Calculated properties

Within HSE06@PBE, a neutral missing Se atom (V_{Se}) in Zn2SSe (P-4m2) (32-atom supercell at +3% (001) epitaxial strain) is found to have a calculated largest Eg near the Fermi energy of 2.279 eV and a calculated energy gap between occupied and unoccupied states of 2.279 eV.

Within HSE06@PBE, Bi incorporated on the Si sublattice (Bi_{Si}) (site 2 of 2) in La2Si2O7 (P21/m) (25% Bi-doped) is found to have a calculated largest Eg near the Fermi energy of 2.858 eV, a calculated energy gap between occupied and unoccupied states of 1.286 eV, a total magnetization of the cell of 1 μ_B and a maximum local spin moment of 0.182 μ_B.

Zn5S4Se (R3m) was studied in PBEsol0, where its calculated largest Eg near the Fermi energy equals 3.397 eV and its calculated energy gap between occupied and unoccupied states equals 3.397 eV.

Experimentally, Si0.5Ge0.5 (alloy, amorphous) has an optical gap of 1.43 eV (film, hydrogenated a-Si,Ge:H, about 50 at.% Ge, magnetron sputtered, Tauc plot). Sb incorporated on the Ge sublattice (Sb_{Ge}) (site 3 of 3) in SiGe (C2/m) (16.7% Sb-doped) was studied in rVV10, where its calculated largest Eg near the Fermi energy equals 0.525 eV and its calculated energy gap between occupied and unoccupied states equals 0.000 eV.

Lu incorporated on the Sc sublattice (Lu_{Sc}) in NaScO2 (I41/amd) (site fraction 1/8) was studied in mBJ, where its calculated largest Eg near the Fermi energy equals 4.719 eV and its calculated energy gap between occupied and unoccupied states equals 4.719 eV.

InGa2Al3N6 (P3m1) was studied in DFT-PBE, where its calculated largest Eg near the Fermi energy equals 1.074 eV and its calculated energy gap between occupied and unoccupied states equals 1.074 eV.

A neutral Al-on-Ga antisite defect (Al_{Ga}) in InGaAl2N4 (Cm) (32 atoms/cell) was studied in HSE06@PBE, where its calculated largest Eg near the Fermi energy equals 3.008 eV and its calculated energy gap between occupied and unoccupied states equals 3.008 eV.

Within WC, a neutral In-on-Ga antisite defect (In_{Ga}) (site 2 of 4) in InGa4AlP6 (P3m1) (36 atoms/cell) is found to have a calculated largest Eg near the Fermi energy of 0.843 eV and a calculated energy gap between occupied and unoccupied states of 0.843 eV.